Computed values

Formula; Case; Functional; Remark; Rate of change of the diffusion barrier with equibiaxial tensile strain in the (110) plane, lowest value over orientations [meV/%]; Maximum ∂E_m/∂ε_biax over orientations, (110) plane, tensile strain positive [meV/%]; Smallest signed change in migration barrier per unit tensile strain over all orientations, uniaxial stress along [100] [meV/%]; Highest change in migration barrier per unit tensile strain over all orientations, uniaxial stress along [100] [meV/%]
bcc niobium; H_{i} diffusion, path: the lowest for long-range travel; GGA-PBEsol; "this method makes the host too soft in shear; an unconfirmed saddle; this method missed its lab check"; -45; 14; -31; 15